{"compound": "trigonal Sn₂S₃Te", "space_group": "P-3m1, trigonal", "system": "+1% equibiaxial strain in (0001), other strain components zero", "method": "rVV10", "remark": "without LO-TO splitting", "highest-frequency Γ mode without LO–TO splitting [cm⁻¹]": 271}
{"compound": "rhombohedral NiAlO₃", "space_group": "R-3, rhombohedral", "method": "r2SCAN", "calculated density [g/cm³]": 5.045, "average nearest-neighbor distance [Å]": 1.874, "lattice parameter a [Å]": 4.831, "lattice parameter c [Å]": 13.06, "average of the 6 shortest interatomic distances from the Ni site [Å]": 1.954}
{"compound": "rhombohedral Hg₂Zn₃SSe₄", "space_group": "R3m, rhombohedral", "system": "biaxially strained by +1.2% in the (11-20) plane", "method": "PBEsol", "min. optical phonon freq. at Γ (imag. as negative) [cm⁻¹]": 19.89}
{"compound": "monoclinic CsKAg₂ZrS₄", "space_group": "P2, monoclinic", "method": "SCAN+rVV10", "effective mass of electrons [m_e]": 0.41}